HfSnO4 (space group Pmmm) by r2SCAN -> κL along a at room temperature (BTE, r2SCAN) 22.97 W/(m·K), b-axis lattice thermal conductivity at room temperature from the Boltzmann transport equation with r2SCAN 20.46 W/(m·K), phonon thermal conductivity along the c axis at room temperature from r2SCAN Boltzmann transport calculations 37.16 W/(m·K), phonon MFP at 50% of cumulative κL at room temperature from the Boltzmann transport equation with r2SCAN 52.8 nm, Tr(κL)/3 of the isotopically pure material at room temperature (BTE, r2SCAN functional) 27.43 W/(m·K), Γ_4ph/Γ_total of heat-carrying phonons at room temperature (r2SCAN, BTE) 4.5 %